compound & symmetry & case & method & remark & result \\
\hline
hydroxylated alpha-Al2O3 (0001) carrying 15.3 × 10¹⁴ bridging OH/cm² & - & gain peak (mostly the O-H stretch of weakly hydrogen-bonded OH bonded to two Al; the higher in wavenumber of 2 such) in the infrared difference spectrum (after less before, reacting groups only, field normal to the surface, 20 cm-1 line width) of the step O-H* + MoOCl4 → O-MoOCl3* + HCl, cell area 1.4 nm² & r2SCAN+rVV10 & such values missed their lab check in r2SCAN+rVV10; the product may have lower forms & harmonic vibrational wavenumber ν̃ 3717 1/cm \\
otherwise H-terminated Ge(110) & - & band of the Ge-H stretch of GeH bonded to three Ge (3 modes per cell) at the reacting site after the step H2S(g) → SH* + H* (at two bonded surface atoms (bare Ge and bare Ge)), cell area 1.4 nm² & r2SCAN+rVV10 & the product may have lower forms & intensity-weighted centroid of the harmonic frequencies 2055 1/cm; ν_anh (Morse estimate) 1974 1/cm; harmonic vibrational frequency upon H-to-D isotopic substitution 1463 1/cm \\
silicon-I & - & O–Li defect pair (O_{i}–Li_{i}), charge +1, Cs symmetry, local vibrational mode: the 3rd highest of 4, mainly a stretch of O-Li & RPBE at r2SCAN's lattice & - & harmonic frequency calculated in the 64-atom host supercell with one k-point 555 1/cm \\
amorphous SiO2 surface with 4.1 OH groups per nm² & - & band of the rock of CH3 bonded to N (mixed with the rock of CH3 bonded to C; the lower in wavenumber of 2 such; 4 modes per cell) at the reacting site after the step O-H* + O-Hf(NEtMe)3* → (O)2Hf(NEtMe)2* + HNEtMe (earlier: Hf(NEtMe)4 binds at O-H and loses NEtMe as HNEtMe), cell area 1.5 nm² & rev-vdW-DF2 & such values missed their lab check in r2SCAN+rVV10; one small patch, and a learned potential made the glass; the product may have lower forms & intensity-weighted centroid of the harmonic frequencies 1079 1/cm \\
bixbyite In2O3 & Ia-3 & Zr on In's site next to interstitial O, charge +1, C1 symmetry, local vibrational mode: the 2nd highest of 2, an asymmetric Zr-O-In stretch & RPBE at r2SCAN's lattice & its lab check passed, but had no case like this; may lie within the host's longitudinal optical band & ω_harm 650 1/cm \\
aminated monoclinic HfO2(001), with 3.8 bridging NH2 and 3.8 bridging OH per nm² & - & band of the rock of NH2 bonded to two Hf (4 modes per cell), cell area 1.1 nm² & rev-vdW-DF2 & such values missed their lab check in r2SCAN+rVV10 & intensity-weighted centroid of the harmonic frequencies 574 1/cm \\
AlN(10-10) with 1 ML NH2 atop surface Al and 1 ML H atop surface N (one per site) & - & band of the N-H stretch of hydrogen-bonded NH bonded to three Al (one mode per cell) at the reacting site after the step N-H* + Hf(NEtMe)4 → N-Hf(NEtMe)3* + HNEtMe, cell area 0.9 nm² & GGA-PBEsol & the product may have lower forms & harmonic vibrational wavenumber ν̃ 3039 1/cm \\
4H-silicon carbide & #186 & O–Mg defect pair (O_{i}–Mg_{Si}), 4H polytype, charge 0, Cs symmetry, local vibrational mode: the only one, mainly a stretch of C-O & r²SCAN & - & ω_harm 1311 1/cm; ω_harm (¹⁶O→¹⁸O at defect O) 1280 1/cm; harmonic frequency with ¹³C replacing one ¹²C atom 1.32 Å from the defect's O 1283 1/cm \\
clean Si0.25Ge0.75(001)-2×1 & - & band of the antisymmetric Si-Cl stretch of Cl bonded to Si (one mode per cell) at the reacting site after the step SiH2Cl2(g) → SiHCl2* + H* (at the two atoms of one dimer (bare Si and bare Si)), cell area 2.5 nm² & rev-vdW-DF2 & the product may have lower forms & harmonic vibrational wavenumber ν̃ 532 1/cm \\
gaseous B(SH)⁺ & - & doublet, cation of: (sulfanyl)boron & ωB97X-D3(BJ) & - & harmonic wavenumber of normal mode 1 of 3 in order of increasing frequency 630 1/cm; harmonic wavenumber of normal mode 2 of 3 in order of increasing frequency 1023 1/cm; harmonic wavenumber of normal mode 3 of 3 in order of increasing frequency 2582 1/cm \\
wurtzite gallium(III) nitride & - & H–Li defect pair (H_{i}–Li_{Ga}), charge -1, C3v symmetry, local vibrational mode: the 3rd highest of 6, mostly of atoms other than the defect's H and Li, in a phonon gap & RPBE at r2SCAN's lattice & its lab check passed, but had no case like this & ω_harm 507 1/cm \\
wurtzite beryllia & #186 & H–B defect pair (H_{i}–B_{Be}), charge -2, C1 symmetry, local vibrational mode: the 3rd highest of 3, a bend or wag of H across its bond to B & HSE06 at r2SCAN's lattice & - & ω_harm 1161 1/cm \\